Computed values

## Bi₂O₂Te(101) surface (I4/mmm), terminated by Bi over O
r2SCAN meta-GGA results
outer atoms move out from slab middle (Bi): -0.25 Å

## NiAs-type CrSe(10-11) surface, terminated by half a layer of Cr over Se
r2SCAN meta-GGA results
outer atoms move out from slab middle (Cr): -0.57 Å

## As₂Se₃(001) surface (C2/m), terminated by As over Se
r2SCAN+rVV10 results
outer atoms move out from slab middle (As): -0.12 Å

## Sb4As2Se3 (C2/m), (10-1) surface, ending in half a plane of Se over Se and Sb
r2SCAN+rVV10 results
outer atoms move out from slab middle (Se): -0.04 Å